Computed values

formula	symmetry	theory	remark	result
NdPt	Cmcm	DFT-r2SCAN	-	real dielectric function ε_1(633 nm) 7.6; imaginary relative permittivity (2nk) at 633 nm 13
Sc3ZrSn	P21/m	DFT-r2SCAN	-	PDOS(E_F) of scandium 3d orbitals per eV per atom of Sc 0.67; PDOS(E_F) of zirconium 4d orbitals per eV per atom of Zr 0.81; PDOS(E_F) of tin 5s orbitals per eV per atom of Sn 0.013; PDOS(E_F) of tin 5p orbitals per eV per atom of Sn 0.14
NaSn2MoF8	P-1	DFT-HSE06	-	theoretical minimum direct energy gap 3.42 eV
CuZnP2O7	P21/c	DFT-r2SCAN	-	mean atomic volume 10.8 Å³/atom
TlPb2YBr8	P2/m	r2SCAN+rVV10 shifted to the HSE06 gap	-	threshold energy for direct absorption of 1 per micrometer 3.94 eV; theoretical absorption edge offset above E_g 0.51 eV; threshold energy for direct absorption of 10 per micrometer 4.29 eV; α_direct at λ = 589 nm 0.00 per μm; ideal PCE at 0.5 μm absorber thickness (direct transitions only) 0.1 %
NdOs4B4	P42/n	DFT-r2SCAN	metallic, and in good metals electrons carry most of the heat	B/G 2.38; compressional wave velocity 5.56 km s⁻¹; transverse sound velocity 2.89 km s⁻¹; average sound velocity 3.23 km s⁻¹; T_Debye 411 K; theoretical minimum κ_L 1.2 W/mK
La2MgHf	P4/mmm	DFT-r2SCAN	-	average net Bader charge per La atom 0.43 e; average net Bader charge per Mg atom -0.23 e; average net Bader charge per Hf atom -0.62 e
Ba4PdSI2	P2/m	r2SCAN+rVV10	-	average net Bader charge per Ba atom 1.26 e; average net Bader charge per Pd atom -1.79 e; average net Bader charge per S atom -1.53 e; average net Bader charge per I atom -0.87 e
MoMnSi	P-62m	DFT-r2SCAN	metallic, and in good metals electrons carry most of the heat	B/G 1.65; compressional wave velocity 6.75 km s⁻¹; transverse sound velocity 3.91 km s⁻¹; average sound velocity 4.34 km s⁻¹; T_Debye 542 K; theoretical minimum κ_L 1.4 W/mK
CuMoF6	I4/mmm	r2SCAN+U	-	saturation magnetisation μ_0M_s 0.28 T
AsIF3	Pc	r2SCAN+rVV10	-	PDOS(E_F) of arsenic 4s orbitals per eV per atom of As 0.00; PDOS(E_F) of arsenic 4p orbitals per eV per atom of As 0.001; PDOS(E_F) of iodine 5p orbitals per eV per atom of I 0.45; PDOS(E_F) of fluorine 2p orbitals per eV per atom of F 0.00
WPd3Pt12	P4/mmm	DFT-r2SCAN	-	tungsten 5d occupation number per atom 4.7; occupied W 5d band centre relative to E_F -4.12 eV; palladium 4d occupation number per atom 9.2; occupied Pd 4d band centre relative to E_F -2.76 eV; platinum 5d occupation number per atom 8.9; occupied Pt 5d band centre relative to E_F -3.52 eV